| formula | symmetry | system | method | remark | surface energy [J/m2] |
|---|---|---|---|---|---|
| (001)-oriented NaGaAlAsTe₂ surface | Pmm2 | - | r2SCAN+rVV10 | may be polar | 0.7 |
| (010)-oriented AgCdGaTe₃ surface | Cm | - | DFT-r2SCAN | - | 0.2 |
| (1-10)-oriented Mn₁₁Fe₂Co₂₅ surface | P-1 | - | DFT-r2SCAN | - | 2.6 |
| (121)-oriented Zr₃Ge₂O₁₀ surface | I4₁/a | - | DFT-r2SCAN | - | 1.5 |
| BaAuGe | P63/mmc | (20-23) surface | DFT-r2SCAN | - | 0.7 |
| MoBSe3 | P-3m1 | (0001) surface | r2SCAN+rVV10 | - | 0.2 |
| (0001)-oriented Ni₃IrPt₂ surface | P3m1 | - | DFT-r2SCAN | - | 1.0 |
| KSc2AsS2 | P63/mmc | (0001) surface | r2SCAN+rVV10 | - | 0.8 |
| (10-10)-oriented Cd₃TeSe₂ surface | P3m1 | - | r2SCAN+rVV10 | - | 0.6 |
| Ca₄Ga₆O₁₂(O₂) | Fmm2 | (100) facet | DFT-r2SCAN | perhaps lowered by a distortion | 1.1 |
| (010)-oriented Li₂ZnSnSe₂S₂ surface | Pc | - | DFT-r2SCAN | - | 0.3 |
| Ag2CuSeBr2 | Imm2 | (132) surface | DFT-r2SCAN | - | 0.2 |